1. monoclinic BaBiO3 (C2/m): DFT (r2SCAN) shortest distance from Bi to another atom 2.132 Å
2. BiTaO$_{4}$ (C2/c): DFT-PBEsol shortest distance from Bi to another atom 2.331 Å
3. BiSe (P2$_{1}$/c): PBE+D3(BJ) shortest distance from Bi to another atom 2.755 Å
4. LiBiO$_{3}$ (C2/m): DFT-PBEsol shortest distance from Bi to another atom 2.120 Å